Simulation summary

* intermediate in the gas-phase formation of Sc(CH3)Br2 and Al(CH3)2Br from ScBr3 and Al(CH3)3 via ligand exchange, singlet, both breaking and forming bonds present: PW6B95-D3(BJ)//ωB97X-D3(BJ) (remark: not checked against measurements) enthalpy at 298 K relative to the separated reactants -141.9 kJ/mol
* intermediate in the gas-phase formation of CuH and AlH2I from CuI and AlH3 via ligand exchange, singlet, both breaking and forming bonds present: PW6B95-D3(BJ)//ωB97X-D3(BJ) (remark: not checked against measurements) enthalpy at 298 K relative to the separated reactants -161.2 kJ/mol
* intermediate of the gas-phase ligand exchange MoH2Cp2 + Al(CH3)3 → MoH2(CH3)Cp + Al(CH3)2Cp, singlet, both breaking and forming bonds present: PBE0-D3(BJ)//ωB97X-D3(BJ) (remark: not checked against measurements) enthalpy at 298 K relative to the separated reactants 157.3 kJ/mol
* an intermediate of the gas-phase reaction Ru(C2H5)Cp(CO)2 + Si(NH2)4 → Ru(NH2)Cp(CO)2 + Si(NH2)3(CH2CH3), singlet, with both the old and the new bonds, off the path; second reactant: a molecular model of an amino group; surface modeled: silicon nitride: PBE0-D3(BJ)//ωB97X-D3(BJ) (remark: not checked against measurements) enthalpy at 298 K relative to the separated reactants 139.7 kJ/mol
* an intermediate of the gas-phase oxidative addition Ru(acac)2(CO) + H2 → RuH2(acac)2(CO), singlet, with both the old and the new bonds; acac: acetylacetonate: PBE0-D3(BJ)//ωB97X-D3(BJ) (remark: not checked against measurements) enthalpy at 298 K relative to the separated reactants -49.2 kJ/mol
* precursor complex for the gas-phase MoOCl4 + SiH2 → MoO(SiH2Cl)Cl3 insertion, total electron spin 0: PW6B95-D3(BJ)//ωB97X-D3(BJ) (remark: not checked against measurements) enthalpy at 298 K relative to the separated reactants -109.9 kJ/mol
* precursor complex for the gas-phase SiH(CH3)3 + SiH2 → CH3Si(CH3)2SiH3 insertion, total electron spin 0: PW6B95-D3(BJ)//ωB97X-D3(BJ) (remark: not checked against measurements) enthalpy at 298 K relative to the separated reactants -77.6 kJ/mol
* intermediate in the gas-phase formation of MoH(O)2I and BH2I from MoO2I2 and BH3 via ligand exchange, singlet, both breaking and forming bonds present: PW6B95-D3(BJ)//ωB97X-D3(BJ) (remark: not checked against measurements) enthalpy at 298 K relative to the separated reactants -61.4 kJ/mol
* exit-channel complex of the gas-phase Si(CH3)4 + BH3 → SiH(CH3)3 + BH2CH3 ligand exchange, total electron spin 0: ωB97M-V//ωB97X-D3(BJ) (remark: not checked against measurements) enthalpy at 298 K relative to the separated reactants -36.7 kJ/mol
* reactant complex of the gas-phase oxidative addition Mo(CH2CHCH2)Cp(CO) + H2O → MoH(CH2CHCH2)Cp(OH)(CO), total electron spin 0: ωB97M-V//ωB97X-D3(BJ) (remark: not checked against measurements) enthalpy at 298 K relative to the separated reactants -74.1 kJ/mol
* intermediate in the gas-phase formation of NbClF4 and AlCl2F from NbF5 and AlCl3 via ligand exchange, singlet, both breaking and forming bonds present: r2SCAN-D4//ωB97X-D3(BJ) (remark: not checked against measurements) enthalpy at 298 K relative to the separated reactants -119.2 kJ/mol
* precursor complex for gas-phase formation of MoO(NH2NH)(OH)I2 by addition of MoO2I2 and N2H4, total electron spin 0: PBE0-D3(BJ)//ωB97X-D3(BJ) (remark: not checked against measurements) enthalpy at 298 K relative to the separated reactants -77.9 kJ/mol